First-principles data

Compound, Case, Theory, Remark, Result
"InGaZnO4 (amorphous, bare surface)", "reaction AlCl3 → AlCl2* + Cl* (dissociative adsorption), periodic cell with a 1.16 nm² cross section", RPBE//r²SCAN+rVV10, r2SCAN+rVV10 missed its lab check on barriers; one patch of a glass that a learned potential made, "forward barrier from the adsorbed state -0.10 eV; TS energy relative to isolated reactants -2.12 eV; activation barrier for the reverse reaction 0.32 eV; maximum cumulative rise in energy from any state to a later one on the reaction profile, net of any dips 0.00 eV"
pristine Cu(111), "reaction AlEt3 → C6H14Al* + H* (by C-H scission; AlEt3 = triethylaluminium), lateral cell area: 0.88 nm²", RPBE//r²SCAN+rVV10, r2SCAN+rVV10 missed its lab check on barriers; crowded by its periodic images, activation energy E_a referenced to the adsorbed state 0.98 eV; E_TS relative to the separated reactants 1.64 eV
"amorphous TiO2 with 4.1 OH per nm², carrying the product of O-H* + MoF6 → O-MoF5* + HF (with that O pulled off the surface in the product's settled form)", "reaction MoOF5* + H2 → MoHF5(OH)*, lateral cell area: 1.46 nm²", rev-vdW-DF2//r²SCAN+rVV10, not checked against measurements; one patch of a glass that a learned potential made; the precursor's own reaction is doubtful; the reference surface relaxed to a lower form, "activation energy E_a referenced to the adsorbed state 2.21 eV; E_TS relative to the separated reactants 2.19 eV; reaction energy from the separated reactants to the adsorbed products, with the surface annealed 1.04 eV"
amorphous Al2O3 with 7.2 OH per nm², "reaction Mo(MeCp)(CO)2(NO) → Mo(MeCp)(CO)(NO)* + CO (Mo(MeCp)(CO)2(NO) = dicarbonyl(methylcyclopentadienyl)(nitrosyl)molybdenum), 1.11 nm² cell", rev-vdW-DF2//r²SCAN+rVV10, r2SCAN+rVV10 missed its lab check on barriers; one patch of a glass that a learned potential made; the slab has a lower form, activation energy E_a referenced to the adsorbed state 1.28 eV; E_TS relative to the separated reactants 0.35 eV
"methylated amorphous SiO2 (a model of SiOCH), with 2.8 Si-CH3 and 1.4 OH per nm², carrying the product of O-H* + MoOCl4 → O-MoOCl3* + HCl", "reaction MoOCl3* + H2 → MoHCl3(OH)*, 1.45 nm² cell", optB88-vdW//r²SCAN+rVV10, not checked against measurements; one patch of a glass that a learned potential made; the reference surface relaxed to a lower form; the slab may have a lower form, "activation energy E_a referenced to the adsorbed state 2.11 eV; E_TS relative to the separated reactants 2.00 eV; reaction energy from the separated reactants to the adsorbed products, with the surface annealed 0.76 eV"
β-Ga2O3(010) slab with a fluorinated surface holding 11.6 F per nm², "ligand transfer F* + HI → I* + HF, which hands I to a top Ga atom (originally bonded to 3 F and 2 O), lateral cell area of 1.37 nm²", ωB97M-V//r²SCAN+rVV10, "r2SCAN+rVV10 missed its lab check on barriers; a higher saddle may lie on the way; the saddle covers only a later part of the step; the saddle may be that of another motion; the surface is metastable, as it has a lower form", activation energy from the initial state 0.06 eV; transition state energy with respect to the separated reactants -0.71 eV
(2×1)-reconstructed Si(100) surface with each dimer atom capped by a single H, "etch step (*Si)2(*SiH)SnH + HCl(g) → (*Si)2SnHCl + *SiH2 (HCl breaking the Sn-Si dimer bond; Sn in place of the reacting Si atom), periodic slab with a lateral area of 1.18 nm²", HSE06-D3(BJ)//r²SCAN+rVV10 with a ωB97M-V cluster correction, r2SCAN+rVV10 missed its lab check on barriers, forward barrier from the adsorbed state 1.45 eV; TS energy relative to isolated reactants 1.31 eV; reverse barrier height 1.97 eV; largest energy rise from any state to a later one on the reaction profile (overall barrier) 1.45 eV
"otherwise clean Si(001)-2×1, with one P atom in the nearest like top site that isn't bonded to the site", "reaction PH2* → PH* + H* (decomposition of an adsorbed fragment; the group's H moves to a surface Si atom that is two bonds from its site, and its P atom bonds to a surface Si atom that is bonded to its site) at the two atoms of one dimer (Si-PH2 and Si-H), 2.36 nm² cell", rev-vdW-DF2//r²SCAN+rVV10, r2SCAN+rVV10 missed its lab check on barriers; a bare dimer is flat rather than buckled in some state; a structure isn't fully relaxed; its electronic state is in doubt, forward activation energy 0.96 eV; activation energy of the reverse reaction 0.92 eV
H-terminated Si(001)-(2×1) except at the reaction site, "reaction SiH3CH3(g) → SiH3* + CH3* (dissociative adsorption) at neighbouring atoms of two dimers in one row (bare Ge and bare Ge), 2.36 nm² slab cell", HSE06-D3(BJ)//r²SCAN+rVV10, r2SCAN+rVV10 missed its lab check on barriers, "E_a (relative to the adsorbed state) 1.12 eV; E_TS relative to separated reactants 0.57 eV; activation energy of the reverse reaction 2.66 eV; maximum uphill energy along the reaction pathway, from any state to any later one 1.12 eV"
clean m-HfO2(001), "etch step CHF3(g) → CHF2 (on 1 Hf and 1 O) + F (on 2 Hf) (CHF3 breaking its C-F bond), lateral cell area of 1.06 nm²", RPBE//r²SCAN+rVV10, "not checked against measurements; the surface is metastable, as it has a lower form", "activation energy E_a, referenced to the adsorbed state 0.79 eV; transition state energy with respect to the separated reactants 0.93 eV; activation energy of the reverse reaction 2.77 eV; effective activation energy E_a,eff (largest uphill climb from any state to a later one) 0.93 eV"
pristine Pt(111), "reaction RuCpEt(CO)2 → Ru(C5H5)(CO)2* + Et* (RuCpEt(CO)2 = dicarbonyl(cyclopentadienyl)(ethyl)ruthenium), lateral cell area: 1.07 nm²", optB88-vdW//r²SCAN+rVV10, r2SCAN+rVV10 missed its lab check on barriers; a lower path may exist; its electronic state is in doubt, activation energy E_a referenced to the adsorbed state 1.00 eV; E_TS relative to the separated reactants -1.18 eV
β-Si3N4(0001) surface with 6.0 NH2/nm² and 6.0 NH/nm², "reaction N-H* + SiMe3(NHSiMe3) → N-SiMe3* + SiMe3(NH2) (first ligand exchange), 1.50 nm² slab cell", HSE06-D3(BJ)//r²SCAN+rVV10, r2SCAN+rVV10 missed its lab check on barriers, "E_a (relative to the adsorbed state) 2.15 eV; E_TS relative to separated reactants 1.40 eV; barrier for the back reaction of the adsorbed products 2.28 eV; overall activation energy, largest rise from any state to a later one, with desorption included 2.15 eV"